Simulation summary

r²SCAN predicts that NiPTa (space group P2₁/m) has a heat of formation of -0.8 eV per atom.
r²SCAN+rVV10 gives Cl₁₂Eu₃K₅ (space group P6̄2m) a Eu–Cl nearest-neighbor distance of 2.77 Å and a K–Cl nearest-neighbor distance of 3.06 Å.
r²SCAN+rVV10 gives BaTh2S5 (space group P21/c) an electric field gradient V_zz at Ba of 7.64 ×10²¹ V/m², a barium electric field gradient (EFG) asymmetry parameter of 0.23, an absolute value of the nuclear quadrupole coupling constant of barium of 43.6 MHz and a highest nuclear quadrupole resonance frequency of barium of 22.0 MHz.
r²SCAN predicts that La2NiAu3Sn4 (space group P-4m2) has a g(E_F) of 0.49 per eV per atom.